crystal & symmetry & case & functional & remark & result \\
\hline
rhombohedral NiIr & R-3m & - & DFT (PBEsol) & - & average DOS within approximately ±0.4 eV of the Fermi level 1.528 states/eV per atom \\
orthorhombic ordered Ba$_{0.75}$Sr$_{0.25}$Si$_2$ & Cmmm & +1.6% equibiaxial strain in (001), other strain components zero & DFT (PBEsol) & - & average DOS within approximately ±0.4 eV of the Fermi level 0.523 states/eV per atom; strain energy 4.409 meV per atom; mean biaxial stress (tension positive) 1.722 GPa \\
tetragonal Cu$_2$Sc & I4$_1$/amd & - & DFT (PBE) & - & average DOS within approximately ±0.4 eV of the Fermi level 0.676 states/eV per atom \\
orthorhombic InP (indium(III) phosphide) & Immm & - & DFT (PBEsol) & - & average DOS within approximately ±0.4 eV of the Fermi level 0.482 states/eV per atom \\
trigonal Pt$_3$WSSe$_7$ & P3m1 & - & DFT (PBE) & - & average DOS within approximately ±0.4 eV of the Fermi level 0.324 states/eV per atom \\
hexagonal Cu$_3$S$_2$Se & P-6m2 & - & DFT-LDA & - & average DOS within approximately ±0.4 eV of the Fermi level 0.311 states/eV per atom \\
orthorhombic ordered Hf$_{0.25}$Zr$_{0.75}$Se$_2$ & Pmmm & - & DFT (PBEsol) & doubtful & average DOS within approximately ±0.4 eV of the Fermi level 0.405 states/eV per atom \\
W3VS8 & Pmm2 & +3.6% shear strain between [001] and [100] & GFN1-xTB (tight binding) & - & average DOS within approximately ±0.4 eV of the Fermi level 0.385 states/eV per atom; strain energy 4.424 meV per atom; σ$_{shear}$ 2.370 GPa \\
tetragonal Cr$_2$YRbO$_6$ & P4/mmm & spin polarization neglected & r2SCAN meta-GGA & - & average DOS within approximately ±0.4 eV of the Fermi level 0.633 states/eV per atom \\
tetragonal pentamolybdenum trisilicide & I4/mcm & +1% biaxial strain parallel to (001) & r2SCAN meta-GGA & - & average DOS within approximately ±0.4 eV of the Fermi level 0.597 states/eV per atom \\
hexagonal Al$_3$Hf$_3$C$_5$ & P6$_3$/mmc & pressurized to 2 GPa & DFT (PBE) & - & average DOS within approximately ±0.4 eV of the Fermi level 0.083 states/eV per atom \\
WTiMo2Te8 & Pm & - & PBE+D3(BJ) & - & average DOS within approximately ±0.4 eV of the Fermi level 0.433 states/eV per atom \\
trigonal AlNbTiC & P-3m1 & -4.5% uniaxial deformation along [0001] & r2SCAN meta-GGA & - & average DOS within approximately ±0.4 eV of the Fermi level 0.349 states/eV per atom; strain energy 23.63 meV per atom; applied uniaxial stress (σ > 0 for tension) -11.58 GPa \\
orthorhombic NbWGe$_2$Si$_2$ & Amm2 & - & DFT (PBEsol) & - & average DOS within approximately ±0.4 eV of the Fermi level 0.297 states/eV per atom \\
Cu2Sc3GaO8 & R-3m & +3% biaxial strain in the (11-20) plane, other dimensions held & DFT (PBE) & doubtful & average DOS within approximately ±0.4 eV of the Fermi level 0.496 states/eV per atom; near-E$_F$ spin polarization -75.35 %; strain energy 18.47 meV per atom \\
orthorhombic Ru$_3$Sr$_2$BaO$_9$ & Cmmm & -4.5% equibiaxial strain in (100), other strain components zero & DFT (PBE) & - & average DOS within approximately ±0.4 eV of the Fermi level 0.605 states/eV per atom; near-E$_F$ spin polarization -0.28 %; strain energy 68.57 meV per atom; mean biaxial stress (tension positive) -20.90 GPa \\
orthorhombic BiSnInAg$_9$ & Amm2 & +1.5% [100] uniaxial strain, lateral dimensions fixed & DFT (PBE) & - & average DOS within approximately ±0.4 eV of the Fermi level 0.283 states/eV per atom \\
Ta2Nb2MoRuN6 & P-6 & - & DFT (PBE) & - & average DOS within approximately ±0.4 eV of the Fermi level 0.612 states/eV per atom \\
trigonal ReMo$_3$S$_4$Se$_4$ & P3m1 & +2% equibiaxial strain in (0001), other strain components zero & GFN1-xTB (tight binding) & doubtful: it relaxed to a cell whose proportions differ from the given one's by over 8% & average DOS within approximately ±0.4 eV of the Fermi level 0.266 states/eV per atom; strain energy 7.341 meV per atom; mean biaxial stress (tension positive) 3.184 GPa \\
orthorhombic ZrNb$_3$O$_8$ & Cmmm & - & r2SCAN meta-GGA & doubtful & average DOS within approximately ±0.4 eV of the Fermi level 0.839 states/eV per atom \\
monoclinic WTaTiN$_3$ & Pm & pressurized to 4.5 GPa & optB88-vdW & - & average DOS within approximately ±0.4 eV of the Fermi level 0.212 states/eV per atom \\
Cs2AuAsI6 & P4/mmm & P4/mmm order with 33% unlike pairs & DFT (PBEsol) & - & average DOS within approximately ±0.4 eV of the Fermi level 0.211 states/eV per atom; energy per atom referenced to the Fm-3m atomic arrangement 10.70 meV per atom \\
violarite (FeNi2S4) & Fd-3m & -1% biaxial strain in the (110) plane & DFT (PBE) & - & average DOS within approximately ±0.4 eV of the Fermi level 0.536 states/eV per atom \\
PdNi2Si3 & P4mm & +2% uniaxial strain along [100] & DFT (PBE) & - & average DOS within approximately ±0.4 eV of the Fermi level 0.275 states/eV per atom \\